Simulation summary

Q: What does DFT-r2SCAN give for HgIn15O24 (P2/c)?
A: The shear modulus is 61 GPa and the Young's modulus is 162 GPa.

Task: estimate the DFT-r2SCAN result for Pt2CuSn4 (R-3m).
Answer: volume 20.9 Å³/atom

Task: estimate the DFT-r2SCAN result for CdGeTeO6 (P312).
Answer: formation energy -1.44 eV/atom

Task: estimate the DFT-r2SCAN result for ZnTi6N4 (Cmcm).
Answer: density 5.49 g/cm³, energy above competing phases 25 meV/atom, cohesive energy 5.96 eV/atom and states at Fermi level 0.46 per eV per atom